Simulation summary

VRh (Cmmm), (201) surface by DFT-r2SCAN -> work function Φ 4.37 eV
YFe2Si2 (1 1 6) surface (I4/mmm) by DFT-r2SCAN -> work function Φ 3.99 eV
ScZrO2 (R-3m), no spin by DFT-r2SCAN -> crystal density 6.03 g/cm³, energy of cohesion 6.70 eV/atom, electronic DOS g(EF) 0.413 per eV per atom
8H-SiC (P63mc), interstitial Ag by the study of a defect in DD-RSH-CAM (with r2SCAN's lattice and size correction) -> donor level below the CBM (DD-RSH-CAM) 0.26 eV, defect acceptor ionization energy EA − EV from DD-RSH-CAM 2.63 eV, distance of the deepest charge transition level from the closer band edge, calculated with DD-RSH-CAM 0.56 eV
ordered Cd0.8Zn0.2S (R3m) by DFT-r2SCAN -> crystal density 4.64 g/cm³, E_hull (compound itself excluded from the hull) 24 meV/atom, energy of cohesion 2.86 eV/atom
Mg3RhSn (Cmcm), (130) surface by DFT-r2SCAN -> work function Φ 3.87 eV
Sr5Bi3 (P63/mcm) by DFT-PBEsol -> atomic volume 37.1 Å^3/atom
Ti4CuN2 (0001) surface (R-3m) by DFT-r2SCAN -> surface energy 1.90 J m⁻²
CrNi3Sb4 (P-3m1) by DFT-r2SCAN (remark: the magnetic order is undecided) -> largest atomic magnetic moment 3.36 μ_B, spontaneous magnetization 0.30 T, Fermi-level spin polarization magnitude 12 %, ferromagnetic stabilization energy relative to the lowest competing magnetic order 2 meV per magnetic atom
HoGa3 (P63/mmc) by r2SCAN+rVV10 -> shear modulus of elasticity 57 GPa, elastic modulus (E) 139 GPa
PbSb2O6-type calcium metaantimonate (P-31m) by DFT-r2SCAN -> heat of formation -2.06 eV/atom
AlSiCN (P3m1) by DFT-r2SCAN -> crystal density 3.24 g/cm³, E_hull (compound itself excluded from the hull) 38 meV/atom, energy of cohesion 6.09 eV/atom
Sr15PbGe16O48 (Fm-3m) by r2SCANh -> magnetic moment 0.00 μB/atom
SnGe2Si (I-42d) by the study of doping limits (r2SCAN, against HSE06's band edges) -> n-type dopability limit below the conduction-band minimum (CBM) -0.33 eV, p-type Fermi level limit above Ev -1.38 eV, minimum of the electron and hole doping limits -1.38 eV
defect chalcopyrite zinc gallium selenide by DFT-r2SCAN -> band gap temperature coefficient near 300 K at fixed lattice (r2SCAN phonons) -0.535 meV/K
CuCd2BSe4 (I-42m) by r2SCAN+rVV10 -> atomic volume 22.1 Å^3/atom